Simulation summary

nickel selenate (NiSeO4) (Cmcm); r2SCAN; bulk modulus K: 86 GPa
Fe7Ni5 (P4/mmm); r2SCAN; bulk modulus K: 189 GPa
Sr2Ir2Zn (Immm); r2SCAN; bulk modulus K: 81 GPa
Sb3TeSe3 (I-43m); r2SCAN+rVV10; bulk modulus K: 31 GPa
Ba3As4O12 (Im-3m); r2SCAN; bulk modulus K: 153 GPa
SrPd2Ga2 (P4/nmm); r2SCAN; bulk modulus K: 87 GPa
NbAu3 (I4/mmm); r2SCAN+rVV10; bulk modulus K: 195 GPa
Ba2PtZn (Amm2); r2SCAN; bulk modulus K: 22 GPa
beryllium telluride (BeTe) (F-43m); r2SCAN+rVV10; bulk modulus K: 61 GPa [lab value: bulk modulus 66.8 GPa]
tellurium tetrafluoride (TeF4) (P212121); r2SCAN+D4; bulk modulus K: 14 GPa
Ba2InPb (Amm2); r2SCAN+rVV10; bulk modulus K: 27 GPa
Sc2GeCl2 (R-3m); r2SCAN+D4; bulk modulus K: 30 GPa
Ti3MnB4 (Pmmm); r2SCAN; bulk modulus K: 219 GPa
RbMnIO6 (P312); r2SCAN+U; bulk modulus K: 60 GPa
B33 HfNi; r2SCAN; bulk modulus K: 162 GPa
CrMnSi2 (P21); r2SCAN; bulk modulus K: 198 GPa
NaTl (Fd-3m); r2SCAN; bulk modulus K: 24 GPa
Co8Pt3 (C2/m); r2SCAN; bulk modulus K: 218 GPa
MgPt7 (Fm-3m); r2SCAN; bulk modulus K: 241 GPa
AgZn2GaS4 (Pmn21); r2SCAN; bulk modulus K: 73 GPa
tantalum monoxide (TaO) (Pm-3m); PBEsol; bulk modulus K: 284 GPa
nickel ultraphosphate (NiP4O11) (P21/c); r2SCAN+U; bulk modulus K: 36 GPa
K2ZrSe3 (Cmc21); r2SCAN; bulk modulus K: 23 GPa
Pr2SiO4(CN2) (P-1); r2SCAN+rVV10; bulk modulus K: 100 GPa